Calculated properties

With DFT (r2SCAN), we obtain for an O atom (bonded to 4 Zn; 2.17 Å from the defect) at interstitial H (charge -1; as a hydroxyl; nearest metals Zn at 2.3 Å, In at 2.4 Å, Zn at 2.4 Å, Zn at 2.5 Å and Zn at 2.8 Å) in amorphous InGaZnO4 (remark: such values missed their lab check; a learned potential made the glass; it may ionize in a larger cell; metals trap two of the electrons, and in HSE06 such forms are almost never as stable as charge +1; includes a lasting rearrangement of the glass) a ¹⁷O C_Q of 1.76 MHz and an electric field gradient asymmetry parameter of 0.68.